First-principles data

Crystal & Symmetry & System & measured & Method & Remark & Result \\
\hline
Nowotny–Juza LiZnN & - & - & - & r²SCAN & - & mean longitudinal optical phonon energy 71 meV \\
BaGe & Cmcm & - & - & r²SCAN & without LO-TO splitting & maximum zone-center phonon frequency (no LO-TO splitting) 187 cm-1 \\
K2SrCdSb2 & Pmc21 & electrons & - & r2SCAN + SOC & The undoped crystal's own electrons and holes change the coefficient by 10 μV/K or more up to 10¹⁸ per cm³ at 900 K, and the second set's often at heavier doping and lower temperature too. Those values hang on the gap, and on giving electrons and holes the same relaxation time. r2SCAN usually makes a gap too narrow. HSE06 gives these bands a gap of 0.73 eV & thermopower at 900 K for a doping level of 1e+18 cm⁻³ -316 μV K⁻¹; thermopower at 900 K for a doping level of 1e+19 cm⁻³ -238 μV K⁻¹; thermopower at 900 K for a doping level of 1e+20 cm⁻³ -115 μV K⁻¹ \\
ZnTeO₄ & Pbcn & - & - & r²SCAN & - & ion-clamped dielectric constant 4.42; ionic dielectric constant 9.72; refr. index 2.10; Δn 0.041; reflectance R (hν < Eg) 0.126; electronic polarisability 8.56 Å³ per formula unit \\
P & P-3m1 & at 300 K & - & r2SCAN+rVV10 & - & ω at 50% κph accumulation 124 cm-1; ω at 90% κph accumulation 183 cm-1 \\
tetradymite (Bi₁₄Te₁₃S₈) & - & for T = 300 K & - & r2SCAN+rVV10 & - & cubic-to-harmonic force ratio in percent at classical thermal displacements 19; four-phonon percentage of the total scattering rate of heat-carrying phonons 7; percentage contribution of tunneling to thermal conductivity 19 \\
Y₁₁Nb₃O₂₄ & P1 & - & - & r²SCAN & - & calculated electronic band gap 3.73 eV \\
MnFeTi2O6 & P1 & - & - & PBEsol+U & signs depend on the cell's orientation & piezo constant e11 -0.20 C/m²; piezo constant e12 -0.09 C/m²; piezo constant e13 -0.07 C/m²; piezo constant e14 0.14 C/m²; piezo constant e15 -0.07 C/m²; piezo constant e16 0.09 C/m² \\
beta-ZnP2 & P21/c & at 600 K & - & r²SCAN & - & κL along a 8.1 W m-1 K-1; LTC along the b-axis 7.8 W m-1 K-1; phonon thermal conductivity parallel to c 9.3 W m-1 K-1 \\
Rb₂Al₂Sb₂O₇ & P-3m1 & n-type carriers & - & r2SCAN + SOC & - & maximum power factor divided by relaxation time at 300 K 7.6 ×10¹⁰ W/(m K² s); maximum power factor divided by relaxation time at 600 K 21 ×10¹⁰ W/(m K² s); maximum power factor divided by relaxation time at 900 K 31 ×10¹⁰ W/(m K² s) \\
K₂PdCl₄ & P4/mmm & - & refractive index 1.71 (at 589 nm, in the basal plane) & r2SCAN and r2SCAN+rVV10 & - & ion-clamped dielectric constant 2.73; ionic dielectric constant 1.81; refr. index 1.65; Δn 0.156; reflectance R (hν < Eg) 0.061; electronic polarisability 17.2 Å³ per formula unit \\
Sm₂US₅ & Pnma & for T = 300 K & - & r²SCAN & - & κL along a 2.0 W m-1 K-1; LTC along the b-axis 2.5 W m-1 K-1; phonon thermal conductivity parallel to c 2.3 W m-1 K-1 \\